Calculated properties

When a CdHg2Se3(010) slab (space group Cc, #9) (19.5 Å film) is calculated with r2SCAN+SOC (remark: doubtful: it includes the strain energy of another functional's geometry), the surface energy is 0.3 J/m².
When a CsMnVCl6(11-20) slab (space group P312, #149) (9.5 Å film) is calculated with MACE-MPA-0 (machine-learned potential), the surface energy is 0.2 J/m².
When a HfPd6Zn5(010) slab (space group Cmmm, #65) (6.0 Å film) is calculated with GGA-PBEsol, the surface energy is 1.6 J/m².
We ran r2SCAN+SOC on an Y5PdTe4(110) slab (space group I4/m, #87) (13.4 Å film) and found that its surface energy is 0.6 J/m².
When a Ga5PAs2Sb2(010) slab (space group Cm, #8) (4.1 Å film) is calculated with HSE, the surface energy is 0.5 J/m².
When the (11-20) surface of Ti2Co3Al2 (space group R3m) (5.5 Å film) is calculated with EAM (force field) (remark: doubtful: the cells may differ in a second way, such as a distortion that only some of them made, so their differences needn't come from the stated change), the surface energy is 1.6 J/m².
When a Heusler NbNi2Ga(110) slab (space group Fm-3m, #225) (4.2 Å film) is calculated with vdW-DF-cx (remark: doubtful: it includes the strain energy of another functional's geometry), the surface energy is 2.3 J/m².
When the (11-20) surface of Ta3NbC2N2 (space group P-6m2) (6.0 Å film) is calculated with N12 (remark: doubtful: it includes the strain energy of another functional's geometry), the surface energy is 2.9 J/m².
We ran HISS on a CdSe(100) slab (space group P42/mnm, #136) (11.1 Å film) (remark: doubtful: it includes the strain energy of another functional's geometry) and found that its surface energy is 0.2 J/m².
When the (110) surface of Mg4Y5Zn (space group P4/mmm) (10.3 Å film) is calculated with SevenNet-0 (machine-learned potential), the surface energy is 0.7 J/m².
We ran r2SCAN+SOC on an Y3C2(11-20) slab (space group R-3m, #166) (7.2 Å film) and found that its surface energy is 1.5 J/m².
When an YPdGa2(010) slab (space group Cmcm, #63) (15.0 Å film) is calculated with PET-MAD-S 1.6 (machine-learned potential), the surface energy is 1.2 J/m².
When an IrRhAl2(110) slab (space group Fm-3m, #225) (4.2 Å film) is calculated with BEEF-vdW (remark: doubtful: it includes the strain energy of another functional's geometry), the surface energy is 2.1 J/m².
When a MnPt7Si2(100) slab (space group I4/mmm, #139) (5.9 Å film) is calculated with PET-OMat-S (machine-learned potential) (remark: not the ground state), the surface energy is 1.7 J/m².
We ran GGA-PBEsol on a CaCoNi2Ga4(11-20) slab (space group R-3m, #166) (10.0 Å film) and found that its surface energy is 1.4 J/m².
When the (100) surface of Au3Cu (space group I4/mmm) (4.0 Å film) is calculated with GGA-PBEsol, the surface energy is 1.3 J/m².